## Hg6S3Se2Te (space group P3m1), V_Hg^× center (site 5 of 6), 36 atoms per supercell, pure elements as reference
PBE+D4 results
remark: doubtful: it includes the strain energy of another functional's geometry
ΔE_f: 2.36 eV

## Mg3O7Zn4 (space group R3m), V_Zn^× center (site 1 of 4), 42-atom host supercell
r2SCAN+D4 results
calculated maximum gap around the Fermi energy: 1.762 eV
calculated energy of the lowest unoccupied state relative to the highest occupied state: 0.000 eV

## GeO8Si3 (space group C2), V_O^× center (site 1 of 4), 24-atom host supercell
GGA-PBEsol results
calculated maximum gap around the Fermi energy: 4.411 eV
calculated energy of the lowest unoccupied state relative to the highest occupied state: 4.411 eV

## 2H-WTe2 (space group P63/mmc), As substituting for Te, 1 in 16
rev-vdW-DF2 results
substitution energy E_sub: 0.59 eV

## Al3GaO6 (space group R-3), neutral Al vacancy (site 1 of 2), 40-atom cell
r2SCAN+rVV10 results
total magnetic moment per cell: 3 Bohr magnetons
largest single-site spin moment (m_max): 0.296 Bohr magnetons

## Cd2FN (space group R-3m), V_Cd^× center, 28 atoms per supercell, pure elements as reference
GGA-PBEsol results
ΔE_f: 1.29 eV

## Zr (space group Fm-3m)
DFT-LDA results
near-Fermi-level density of states (DOS, window half-width ≈ 0.2 eV): 1.524 states/eV per atom
Fermi-surface average of v_F: 4.811 10⁵ m/s

## 3C-Ag, (111) slab, film thickness 4.7 Å
EAM (force field) results
γ_surf: 0.61 J m-2
experiment: Ag (Fm-3m): mean surface energy 1.14 J/m² (crystal-vapour)